First-principles data

* orthorhombic SiSe₂, W-for-Si substitution, on 1 of 16 sublattice sites: r2SCAN+D3(BJ) substitution energy 2.45 eV